Q: What does GGA-PBEsol give for Fe<sub>2</sub>Mn<sub>5</sub>Ni<sub>7</sub> (P4/mmm)?
A: The volume is 11.6 Å³/atom.

Task: estimate the HSE06+D3(BJ) result for C<sub>18</sub>H<sub>10</sub>F<sub>3</sub>NO<sub>6</sub>S<sub>4</sub> (P-1) (at p = 2 GPa) (remark: doubtful: the cell isn't fully relaxed).
Answer: calculated band gap 1.77 eV